DFT-PBE run on tetragonal KInClBr (P4mm), +1% isotropic strain within the (100) plane finished: energy relative to the unstrained cell = 0.943 meV/atom, mean in-plane stress, positive in tension = 0.494 GPa
DFT (LDA) run on Al2NP (P3m1), -2.25% biaxial strain in the (10-10) plane finished: energy relative to the unstrained cell = 12.02 meV/atom, mean in-plane stress, positive in tension = -5.994 GPa
MACE-MPA-0 (machine-learned potential) run on orthorhombic Ni₄Pt₂Si₃ (Amm2), ε = +1% along [010], all other strain components zero finished: energy relative to the unstrained cell = 1.058 meV/atom, uniaxial stress, positive in tension = 2.648 GPa
MACE-MPA-0 (machine-learned potential) run on FeB-type TiSi (Pnma), +3% uniaxial strain along [010] finished: energy relative to the unstrained cell = 7.369 meV/atom, uniaxial stress, positive in tension = 5.292 GPa
PBE+D3(BJ) run on tetragonal MgCu₂Se₂ (P-4m2), ε = +1% along [100], all other strain components zero finished: energy relative to the unstrained cell = 0.708 meV/atom, uniaxial stress, positive in tension = 1.113 GPa
DFT-PBE run on InGa3O6 (Cm), -1% uniaxial strain along [100] finished: energy relative to the unstrained cell = 0.486 meV/atom, uniaxial stress, positive in tension = -1.226 GPa
PET-OMAD-S (machine-learned potential) run on HfTiO4 (P-421m), +0.5% uniaxial strain along [100] finished: energy relative to the unstrained cell = 0.031 meV/atom, uniaxial stress, positive in tension = 0.411 GPa
SevenNet-0 (machine-learned potential) run on tetragonal Pb₂TiSnO₆ (I4/m), +1% biaxial strain in (110), no Poisson relaxation finished: energy relative to the unstrained cell = 3.058 meV/atom, mean in-plane stress, positive in tension = 3.628 GPa
DFT (r2SCAN) run on LiCo2GaO4 (C2/m), +2% biaxial strain in the (001) plane finished: energy relative to the unstrained cell = 6.190 meV/atom, mean in-plane stress, positive in tension = 4.595 GPa
PET-OMAD-S+D3(BJ) (machine-learned potential) run on tetragonal FeGa₃ (P4₂/mnm), +2% isotropic strain within the (001) plane finished: energy relative to the unstrained cell = 6.456 meV/atom, mean in-plane stress, positive in tension = 3.414 GPa
MACE-MPA-0 (machine-learned potential) run on monoclinic GaAlNP (Cm), +0.8% isotropic strain within the (001) plane finished: energy relative to the unstrained cell = 0.942 meV/atom, mean in-plane stress, positive in tension = 1.223 GPa
PBE+D3(BJ) run on trigonal InGa₃Se₂S₂ (P3m1), +3% [1-100] uniaxial strain finished: energy relative to the unstrained cell = 5.326 meV/atom, uniaxial stress, positive in tension = 2.329 GPa
DFT-PBEsol run on orthorhombic NbPF (Cmmm), ε = -3.6% along [010], all other strain components zero (remark: doubtful) finished: energy relative to the unstrained cell = 27.74 meV/atom
DFT (r2SCAN) run on trigonal CdZn₇S₈ (P3m1), [0001]–[1-100] shear strain: +5.4% finished: energy relative to the unstrained cell = 4.827 meV/atom, shear stress = 1.402 GPa
DFT-PBEsol run on monoclinic CdSnO₃ (C2/m), -2.4% biaxial strain in (100), no Poisson relaxation finished: energy relative to the unstrained cell = 11.84 meV/atom, mean in-plane stress, positive in tension = -5.848 GPa
PET-OMAD-S+D3(BJ) (machine-learned potential) run on orthorhombic Cd₃ZnTe₂Se₂ (Amm2), -1.2% [001] uniaxial strain finished: energy relative to the unstrained cell = 0.358 meV/atom, uniaxial stress, positive in tension = -0.310 GPa
PBEsol+D3(BJ) run on Mg3CTe (Pm-3m), +1.6% biaxial strain in the (001) plane finished: energy relative to the unstrained cell = 4.472 meV/atom, mean in-plane stress, positive in tension = 2.491 GPa
MACE-MPA-0 (machine-learned potential) run on BiSb3Se2Te4 (Cm), -0.8% biaxial strain in the (001) plane finished: energy relative to the unstrained cell = 0.440 meV/atom, mean in-plane stress, positive in tension = -0.264 GPa
DFT-PBEsol run on trigonal ScIn₂YN₄ (P3m1), -3% isotropic strain within the (11-20) plane finished: energy relative to the unstrained cell = 10.70 meV/atom, mean in-plane stress, positive in tension = -3.232 GPa
SCAN run on tetragonal Bi₂O₂Se (I4/mmm), +1.6% biaxial strain in (110), no Poisson relaxation (remark: doubtful: it includes the strain energy of another functional's geometry) finished: energy relative to the unstrained cell = 0.786 meV/atom
PET-OMat-S (machine-learned potential) run on rutile TiO₂ (P4₂/mnm), -1.5% isotropic strain within the (100) plane finished: energy relative to the unstrained cell = 5.047 meV/atom, mean in-plane stress, positive in tension = -4.982 GPa
MACE-MPA-0 (machine-learned potential) run on Pd₅AlI₂, ultrathin sheet, uniaxial ΔL/L_0 = +0.75% along the in-plane direction orthogonal to a shortest lattice vector finished: energy relative to the unstrained cell = 0.259 meV/atom, uniaxial stress, positive in tension = 0.524 N/m
PET-OMat-S (machine-learned potential) run on trigonal Ge₃Si (P3m1), +1.5% isotropic strain within the (0001) plane finished: energy relative to the unstrained cell = 4.950 meV/atom, mean in-plane stress, positive in tension = 2.240 GPa
DFT (LDA) run on hexagonal SiO₂ (P6₃22), +1.2% isotropic strain within the (10-10) plane finished: energy relative to the unstrained cell = 2.355 meV/atom, mean in-plane stress, positive in tension = 2.090 GPa